* Ti2MoNi [P4/mmm], on the lattice of Ti2MoPd: EAM (force field) shear modulus (Hill average) 48.73 GPa, Young's modulus (Hill average) 127.1 GPa, elastic constant C11 166.6 GPa, elastic constant C12 85.67 GPa, elastic constant C13 89.42 GPa, elastic constant C33 122.4 GPa
* potassium lanthanum zirconium oxide KLaZr2O6 [P4/mmm]: DFT (PBEsol) shear modulus (Hill average) 86.29 GPa, Young's modulus (Hill average) 220.8 GPa, elastic constant C11 311.1 GPa, elastic constant C12 69.18 GPa, elastic constant C13 100.3 GPa
* SnGe2Si13 [P-42m]: DFT (PBEsol) shear modulus (Hill average) 56.15 GPa, Young's modulus (Hill average) 138.3 GPa, elastic constant C11 142.5 GPa, elastic constant C12 57.79 GPa, elastic constant C13 57.48 GPa
* C14H20AgF12N2O2 [P2/c]: SevenNet-l3i5+D3(BJ) (machine-learned potential) shear modulus (Hill average) 3.48 GPa, Young's modulus (Hill average) 8.90 GPa, Poisson's ratio (Hill average) 0.278
* Pb4CdS2Se3 [R-3m]: PET-OMat-S (machine-learned potential) shear modulus (Hill average) 18.61 GPa, Young's modulus (Hill average) 49.58 GPa, elastic constant C11 69.58 GPa, elastic constant C12 38.80 GPa, elastic constant C13 38.53 GPa, elastic constant C33 71.66 GPa
* TaPd7 [I4/mmm]: SevenNet-0 (machine-learned potential) shear modulus (Hill average) 45.14 GPa, Young's modulus (Hill average) 124.3 GPa, elastic constant C11 206.7 GPa, elastic constant C12 149.4 GPa, elastic constant C13 148.5 GPa, elastic constant C33 202.7 GPa
* Mg3Zn3Se5Te [P3m1]: SevenNet-0 (machine-learned potential) shear modulus (Hill average) 17.30 GPa, Young's modulus (Hill average) 46.24 GPa, elastic constant C11 71.25 GPa, elastic constant C12 38.08 GPa, elastic constant C13 31.01 GPa, elastic constant C33 82.37 GPa
* Ti-V-Mo compound Ti2V3Mo [R-3m]: SevenNet-0 (machine-learned potential) (remark: doubtful: it relaxed to a cell whose proportions differ from the given one's by over 8%) shear modulus (Hill average) 32.54 GPa, Young's modulus (Hill average) 91.31 GPa, elastic constant C11 190.2 GPa, elastic constant C12 124.3 GPa, elastic constant C13 141.9 GPa, elastic constant C33 230.9 GPa
* La-Au-Cu compound LaAuCu2 [Amm2]: SevenNet-l3i5 (machine-learned potential) shear modulus (Hill average) 20.91 GPa, Young's modulus (Hill average) 57.96 GPa, Poisson's ratio (Hill average) 0.386, longitudinal speed of sound in a polycrystal 3.367 km/s, transverse speed of sound in a polycrystal 1.453 km/s, elastic Debye temperature 181.9 K
* Ba-Mg-La-Ni compound BaMg2LaNi [P4/mmm]: SevenNet-l3i5 (machine-learned potential) shear modulus (Hill average) 11.65 GPa, Young's modulus (Hill average) 31.22 GPa, elastic constant C11 51.46 GPa, elastic constant C12 13.62 GPa, elastic constant C13 20.90 GPa, elastic constant C33 94.29 GPa
* Ir-Ni-Cu compound Ir3Ni3Cu [Cm]: SevenNet-l3i5 (machine-learned potential) shear modulus (Hill average) 91.30 GPa, Young's modulus (Hill average) 244.9 GPa, Poisson's ratio (Hill average) 0.341, longitudinal speed of sound in a polycrystal 4.986 km/s, transverse speed of sound in a polycrystal 2.448 km/s, elastic Debye temperature 350.7 K
* K2CdCl2Br2 [I4/mmm]: PET-OMat-S (machine-learned potential) shear modulus (Hill average) 7.03 GPa, Young's modulus (Hill average) 18.65 GPa, elastic constant C11 34.68 GPa, elastic constant C12 8.44 GPa, elastic constant C13 11.51 GPa, elastic constant C33 29.66 GPa
* Na2HgSnSSe3 [Cm]: r2SCAN meta-GGA shear modulus (Hill average) 6.48 GPa, Young's modulus (Hill average) 17.89 GPa, Poisson's ratio (Hill average) 0.381, longitudinal speed of sound in a polycrystal 2.644 km/s, transverse speed of sound in a polycrystal 1.161 km/s
* Ag5Cu2Au [Amm2]: MACE-MPA-0 (machine-learned potential) shear modulus (Hill average) 25.59 GPa, Young's modulus (Hill average) 70.36 GPa, highest zone-centre vibration of the computed cell 182.9 cm⁻¹, energy relative to the Pmm2 order 18.14 meV/atom, Poisson's ratio (Hill average) 0.375, longitudinal speed of sound in a polycrystal 3.447 km/s
* C8H14O6Te2 [P-1]: rVV10 shear modulus (Hill average) 5.15 GPa, Young's modulus (Hill average) 14.16 GPa, Poisson's ratio (Hill average) 0.374
* palladium gallium sulfide Pd2GaS3 [Cm]: MACE-MPA-0 (machine-learned potential) shear modulus (Hill average) 19.10 GPa, Young's modulus (Hill average) 52.23 GPa, Poisson's ratio (Hill average) 0.367, longitudinal speed of sound in a polycrystal 4.106 km/s, transverse speed of sound in a polycrystal 1.879 km/s, elastic Debye temperature 234.7 K
* zinc hafnium oxide ZnHfO3 [R3c]: vdW-DF shear modulus (Hill average) 78.55 GPa, Young's modulus (Hill average) 203.5 GPa, elastic constant C11 287.4 GPa, elastic constant C12 126.6 GPa, elastic constant C13 108.2 GPa
* IrCoNi2Al4 [Fmmm]: PET-OMat-S (machine-learned potential) shear modulus (Hill average) 62.82 GPa, Young's modulus (Hill average) 168.2 GPa, highest zone-centre vibration of the computed cell 382.5 cm⁻¹, energy relative to the Pmm2 order 1.394 meV/atom, Poisson's ratio (Hill average) 0.339, longitudinal speed of sound in a polycrystal 5.700 km/s
* Pt-Ru-Ni compound Pt3RuNi4 [Pmm2]: MACE-MPA-0 (machine-learned potential) shear modulus (Hill average) 84.45 GPa, Young's modulus (Hill average) 225.8 GPa, Poisson's ratio (Hill average) 0.337, longitudinal speed of sound in a polycrystal 4.879 km/s, transverse speed of sound in a polycrystal 2.420 km/s, elastic Debye temperature 341.6 K
* SrGeZnSb2 [Cmc21]: PET-MAD-S 1.6 (machine-learned potential) shear modulus (Hill average) 23.48 GPa, Young's modulus (Hill average) 59.48 GPa, Poisson's ratio (Hill average) 0.266, longitudinal speed of sound in a polycrystal 3.603 km/s, transverse speed of sound in a polycrystal 2.033 km/s, elastic Debye temperature 223.3 K
* Ta-Mo compound Ta4Mo3 [I4/mmm]: PET-MAD-S 1.6 (machine-learned potential) shear modulus (Hill average) 78.36 GPa, Young's modulus (Hill average) 204.9 GPa, elastic constant C11 300.7 GPa, elastic constant C12 115.2 GPa, elastic constant C13 117.2 GPa, elastic constant C33 293.1 GPa
* Cr2FeGaN [P4/mmm]: MACE-MPA-0 (machine-learned potential) shear modulus (Hill average) 77.97 GPa, Young's modulus (Hill average) 201.1 GPa, elastic constant C11 286.0 GPa, elastic constant C12 71.57 GPa, elastic constant C13 108.5 GPa, elastic constant C33 285.9 GPa
* V-Nb-Mn compound V3NbMn4 [Pmmm]: MACE-MPA-0 (machine-learned potential) shear modulus (Hill average) 86.92 GPa, Young's modulus (Hill average) 233.3 GPa, Poisson's ratio (Hill average) 0.342, longitudinal speed of sound in a polycrystal 6.881 km/s, transverse speed of sound in a polycrystal 3.371 km/s, elastic Debye temperature 484.0 K
* FeCo5 [Cmmm]: MACE-MPA-0 (machine-learned potential) shear modulus (Hill average) 73.69 GPa, Young's modulus (Hill average) 192.5 GPa, Poisson's ratio (Hill average) 0.306, longitudinal speed of sound in a polycrystal 5.503 km/s, transverse speed of sound in a polycrystal 2.908 km/s, elastic Debye temperature 433.4 K
* Hf-Zn-Al compound Hf2ZnAl [P4/mmm]: MACE-MPA-0 (machine-learned potential) shear modulus (Hill average) 55.35 GPa, Young's modulus (Hill average) 141.6 GPa, energy relative to the Pmmm structure -2.93 meV/atom, Poisson's ratio (Hill average) 0.280, longitudinal speed of sound in a polycrystal 4.222 km/s, transverse speed of sound in a polycrystal 2.336 km/s
* SiP [R-3m]: rev-vdW-DF2 shear modulus (Hill average) 33.40 GPa, Young's modulus (Hill average) 79.60 GPa, elastic constant C11 168.8 GPa, elastic constant C12 33.28 GPa, elastic constant C13 9.73 GPa
* BiBr3 (bismuth bromide) [R-3]: DFT-LDA shear modulus (Hill average) 6.59 GPa, Young's modulus (Hill average) 16.98 GPa, elastic constant C11 22.51 GPa, elastic constant C12 10.50 GPa, elastic constant C13 7.85 GPa
* potassium lithium chromium hydride K2LiCrH6 [P-3m1]: MACE-MPA-0 (machine-learned potential) shear modulus (Hill average) 8.28 GPa, Young's modulus (Hill average) 21.08 GPa, elastic constant C11 37.82 GPa, elastic constant C12 13.08 GPa, elastic constant C13 -7.50 GPa, elastic constant C33 67.51 GPa
* Li2TeF6 [P-31c]: SevenNet-0 (machine-learned potential) shear modulus (Hill average) 12.36 GPa, Young's modulus (Hill average) 33.23 GPa, highest zone-centre vibration of the computed cell 478.2 cm⁻¹, energy relative to the P-31m order with 67% unlike pairs 46.60 meV/atom, Poisson's ratio (Hill average) 0.344, longitudinal speed of sound in a polycrystal 3.744 km/s
* Rh-Ag compound RhAg6 [I4/mmm]: PET-OMat-S (machine-learned potential) shear modulus (Hill average) 28.59 GPa, Young's modulus (Hill average) 78.37 GPa, elastic constant C11 151.2 GPa, elastic constant C12 67.51 GPa, elastic constant C13 88.21 GPa, elastic constant C33 118.2 GPa
* Sn2Cd2S3Se [P4/mmm]: MACE-MPA-0 (machine-learned potential) shear modulus (Hill average) 20.74 GPa, Young's modulus (Hill average) 55.03 GPa, elastic constant C11 94.39 GPa, elastic constant C12 29.32 GPa, elastic constant C13 33.83 GPa, elastic constant C33 92.60 GPa
* zirconium titanium tin selenide ZrTiSn2Se2 [P4mm]: PET-MAD-S 1.6 (machine-learned potential) shear modulus (Hill average) 43.31 GPa, Young's modulus (Hill average) 113.4 GPa, elastic constant C11 157.5 GPa, elastic constant C12 98.59 GPa, elastic constant C13 46.07 GPa, elastic constant C33 195.4 GPa